NaLiB4O7 (Fdd2) was studied in HSE06 hybrid DFT, where its calculated smallest direct gap equals 7.87 eV and its calculated band-gap energy (incl. SOC) equals 7.87 eV.
Within r2SCAN+U, Ni3PdO6 (R3) is found to have a magnetization of 0.48 T.
Within r2SCAN+U, Co3Fe4(PO4)6 (P-1) is found to have a number of electrons in occupied 2p states per O atom of 5.1 and a centre of gravity of the occupied O 2p states with respect to the top of the valence band of -3.58 eV.
Within r2SCAN meta-GGA, SrCuGaGe2 (I-4m2) is found to have a number of electrons in occupied 3d states per Cu atom of 9.8, a DOS-weighted average of E − EF over occupied Cu 3d states of -3.32 eV, a number of electrons in occupied 4s states per Ga atom of 1.2, a DOS-weighted average of E − EF over occupied Ga 4s states of -7.18 eV, a number of electrons in occupied 4p states per Ga atom of 2.2 and a DOS-weighted average of E − EF over occupied Ga 4p states of -4.72 eV.